First-principles data

[optB86b-vdW] Pt3NiSe8 [R-3m], P substituting for Se (next to 3 Pt), 1 in 32: density of states within about 0.4 eV of the Fermi energy = 0.294 states/eV per atom
[r2SCAN-L] K3WS4 [I-43m], neutral S-on-W antisite, 32-atom cell: density of states within about 0.4 eV of the Fermi energy = 0.421 states/eV per atom
[AM05] β-LiSn, neutral missing Sn atom (v_Sn) (site 2 of 2), 24-atom cell: density of states within about 0.4 eV of the Fermi energy = 0.282 states/eV per atom
[DFT (LDA)] Sc3CoIn [P6_3/mmc], Fe substituting for Co (Fe_Co), 1 in 6: density of states within about 0.4 eV of the Fermi energy = 0.917 states/eV per atom
[MN15-L] W4Mo3CrC8 [Amm2]: density of states within about 0.4 eV of the Fermi energy = 0.200 states/eV per atom
[DFT-HSE06] Hf2Nb4CN5 [P3m1], neutral Nb vacancy (site 4 of 4), 48-atom cell: density of states within about 0.4 eV of the Fermi energy = 0.216 states/eV per atom
[BLYP] Zr3AlC2 MAX phase [P63/mmc]: density of states within about 0.4 eV of the Fermi energy = 0.319 states/eV per atom
[r2SCAN+rVV10] Ti4NbAl5 [Cm], Cd substituting for Al (Cd_Al) (next to 6 Al, 2 Nb and 4 Ti), 1 in 15: density of states within about 0.4 eV of the Fermi energy = 0.712 states/eV per atom
[r2SCAN+D3(BJ)] Hf2Ta2Se7Te [Pm]: density of states within about 0.4 eV of the Fermi energy = 0.359 states/eV per atom
[r2SCAN+SOC] Ca5Bi3 [P6_3/mcm], As substituting for Bi (As_Bi), 1 in 12: density of states within about 0.4 eV of the Fermi energy = 0.276 states/eV per atom
[DFT-r2SCAN] Nb14WZn [P4/mmm], neutral H in an interstitial position (H_i), 32-atom cell: density of states within about 0.4 eV of the Fermi energy = 0.971 states/eV per atom
[DFT-PBEsol] MgVGaO4 [Imma], neutral missing O atom (Va_O) (next to 1 Ga, 1 Mg and 2 V), 28-atom cell: density of states within about 0.4 eV of the Fermi energy = 0.365 states/eV per atom, electron spin polarization in an energy window around E_F = 85.61 %, total magnetization of the cell = 7.947 Bohr magnetons, largest single-site spin moment (m_max) = 1.558 Bohr magnetons
[DFT-r2SCAN] ordered Sn0.5Ge0.5 [R-3m], Al substituting for Sn (Al_Sn) (next to 4 Ge), 1 in 16: density of states within about 0.4 eV of the Fermi energy = 0.107 states/eV per atom
[OFR2] NiAs-type TiSe [P63/mmc], Sb substituting for Ti, 1 in 18: density of states within about 0.4 eV of the Fermi energy = 0.782 states/eV per atom
[BEEF-vdW] Ca2RhAgN [P4/mmm]: density of states within about 0.4 eV of the Fermi energy = 0.402 states/eV per atom, isotropic shear modulus μ (Hill approximation) = 37.21 GPa, E_VRH = 94.24 GPa, elastic modulus C11 = 103.5 GPa, elastic modulus C12 = 19.59 GPa, elastic modulus C13 = 41.04 GPa
[DFT-PBEsol] Ti2V2GaS8 [Imm2]: density of states within about 0.4 eV of the Fermi energy = 0.514 states/eV per atom, electron spin polarization in an energy window around E_F = -1.08 %, largest single-site spin moment (m_max) = 0.324 Bohr magnetons
[DFT-r2SCAN] Ti6NbMoC4 [R3m], neutral H in an interstitial position (H_i), 24-atom cell: density of states within about 0.4 eV of the Fermi energy = 0.673 states/eV per atom
[PBEsol+SOC] MnCo4Ni2 [Cm]: density of states within about 0.4 eV of the Fermi energy = 1.372 states/eV per atom, largest single-site spin moment (m_max) = 1.638 Bohr magnetons, largest single-atom μ_orb (magnitude) = 0.070 Bohr magnetons
[rMS-RPBEl] NiSbO4 [I4_1md]: density of states within about 0.4 eV of the Fermi energy = 0.117 states/eV per atom, electron spin polarization in an energy window around E_F = 97.90 %, largest single-site spin moment (m_max) = 0.978 Bohr magnetons
[OFR2] In3Al2N3As2 [Cm], neutral F interstitial, 30-atom cell: density of states within about 0.4 eV of the Fermi energy = 0.078 states/eV per atom
[DFT-PBEsol] Co2Al5 [P6_3/mmc], Mo substituting for Al (Mo_Al) (next to 6 Al and 6 Co), 1 in 20: density of states within about 0.4 eV of the Fermi energy = 0.382 states/eV per atom
[DFT-r2SCAN] Zr3Ti3Ta2N2 [Fmmm]: density of states within about 0.4 eV of the Fermi energy = 0.721 states/eV per atom
[DFT (LDA)] AgCu [R-3m]: density of states within about 0.4 eV of the Fermi energy = 0.281 states/eV per atom
[DFT-PBEsol] Be12Mo [I4/mmm], neutral missing Mo atom (v_Mo), 52-atom cell: density of states within about 0.4 eV of the Fermi energy = 0.177 states/eV per atom